Calculated properties

We ran PET-OMat-S (machine-learned potential) on AuNiSn2 (space group P-6m2) and found that its formation energy per atom is -0.21 eV atom⁻¹. When Fe3Pt2 (space group P4/mmm) is calculated with SevenNet-l3i5 (machine-learned potential), the formation energy per atom is -0.22 eV atom⁻¹. When Ba2ZrTiO6 (space group Fm-3m) is calculated with DFT-PBEsol, the formation energy per atom is -3.30 eV atom⁻¹. When PbGa2ZrO6 (space group R32) is calculated with DFT-PBE (remark: doubtful: it includes the strain energy of another functional's geometry), the formation energy per atom is -1.88 eV atom⁻¹.